Calculated properties

When an O atom (in H3O2Si; bonded to O and Si) of the adsorbed product of the step O-SiH3* + H2O2 → O-SiH2(OOH)* + H2 (earlier: SiH3(NiPr2) binds at O-H and loses NiPr2 as HNiPr2) on α-cristobalite SiO2 (101) with silanol number α_OH = 4.9 nm⁻² (single silanols) (coverage 0.61 per nm²) is calculated with r2SCAN+rVV10 (remark: the product may have lower forms), the bond length O-O is 1.47 Å, the bond length O-Si is 1.66 Å and the height above the adsorbate-free surface's top heavy atom is 2.1 Å.